Computed values

Compound, Case, Method, Remark, Result
MoO(C6H6)* → Mo(C6H6)* + O* on Mo(111), -, rev-vdW-DF2, this method missed its lab check, activation barrier relative to the adsorbed reactant 0.75 eV
the reaction Al(Me-amd)Cl2* → Al(Me-amd)Cl* + Cl* on Al-terminated RuAl(100), "Me-amd: N,N'-dimethylacetamidinate", rev-vdW-DF2, this method missed its lab check, "activation barrier relative to the adsorbed reactant 0.47 eV; apparent activation barrier, referenced to the gas-phase reactant -1.90 eV"